Simulation summary

Compound  System  Functional  Remark  Ti 2p3/2 binding energy shift relative to the substrate peak [eV]
TiN(111), with a full layer of F in the places of the next N  surface Ti atom (bonded to 6 N; 3.6 Å below the surface's top heavy atom; one of 12 alike)  RPBE ΔSCF on r2SCAN+rVV10 geometries  its lab check passed, but had no case like this; an idealized termination  -0.04